Mo3Si [Pm-3n], free-standing 0.64 nm diameter [110] nanowire, 15 atoms per repeat, as Mo11Si4, 300 K, current along the wire by PBEsol + non-self-consistent spin-orbit coupling on rescaled r2SCAN geometries (remark: not checked against measurements; functionals differ widely on its moments; its moments gain little, and may vanish with more k-points) → ballistic conductance (Fermi level shifted by -0.2 eV) 1.17 G₀, ballistic conductance (Fermi level shifted by -0.1 eV) 1.21 G₀, ballistic conductance (Fermi level shifted by +0.1 eV) 1.74 G₀, ballistic conductance (Fermi level shifted by +0.2 eV) 0.974 G₀
Pt2Al3 [P-3m1], free-standing 1.18 nm diameter [2-1-10] nanowire, 29 atoms per repeat, as Al17Pt12, 300 K, current along the wire by r2SCAN meta-GGA (remark: not checked against measurements; partly reconstructed from the ideal cut) → ballistic conductance (Fermi level shifted by -0.2 eV) 5.75 G₀, ballistic conductance (Fermi level shifted by -0.1 eV) 5.98 G₀, ballistic conductance (Fermi level shifted by +0.1 eV) 5.63 G₀, ballistic conductance (Fermi level shifted by +0.2 eV) 5.32 G₀
PtAl2 (platinum dialuminide) [Fm-3m, No. 225], isolated [100] nanowire with a diameter of 0.82 nm, made, 18 atoms per repeat, as Al12Pt6, 300 K, current along the wire by PBEsol on rescaled r2SCAN geometries (remark: not checked against measurements) → ballistic conductance (Fermi level shifted by -0.2 eV) 2.99 G₀, ballistic conductance (Fermi level shifted by -0.1 eV) 3.73 G₀, ballistic conductance (Fermi level shifted by +0.1 eV) 3.58 G₀, ballistic conductance (Fermi level shifted by +0.2 eV) 2.01 G₀
Re (rhenium) [P6_3/mmc, No. 194], isolated [0001] nanowire with a diameter of 1 nm, made, 24 atoms per repeat, 300 K, current along the wire by PBEsol + non-self-consistent spin-orbit coupling on rescaled r2SCAN geometries (remark: not checked against measurements) → ballistic conductance (Fermi level shifted by -0.2 eV) 7.44 G₀, ballistic conductance (Fermi level shifted by -0.1 eV) 9.64 G₀, ballistic conductance (Fermi level shifted by +0.1 eV) 9.35 G₀, ballistic conductance (Fermi level shifted by +0.2 eV) 9.32 G₀
HfAl3 [I4/mmm, No. 139], isolated [100] nanowire with a diameter of 0.81 nm, made, D022 structure, 12 atoms per repeat, as Al9Hf3, 300 K, current along the wire by r2SCAN meta-GGA (remark: not checked against measurements; magnetic here, unlike the bulk, perhaps spuriously; functionals differ widely on its moments; another spin state competes) → ballistic conductance 3.90 G₀, ballistic conductance per cross-sectional area 0.581 ×10¹⁵ S/m², ratio to the bulk's ballistic conductance per area 1.12, ratio to the bulk's conductivity (at the same constant relaxation time) 0.768, share of the ballistic conductance in the majority spin channel 36 %
TaSi2 (tantalum disilicide) [P6_222, No. 180], isolated [2-1-10] nanowire with a diameter of 1.07 nm, made, 30 atoms per repeat, as Ta10Si20, 300 K, current along the wire by r2SCAN meta-GGA (remark: not checked against measurements; partly reconstructed from the ideal cut; magnetic here, unlike the bulk, perhaps spuriously; functionals differ widely on its moments) → ballistic conductance 2.98 G₀, ballistic conductance per cross-sectional area 0.255 ×10¹⁵ S/m², ratio to the bulk's ballistic conductance per area 0.685, ratio to the bulk's conductivity (at the same constant relaxation time) 0.334, share of the ballistic conductance in the majority spin channel 49 %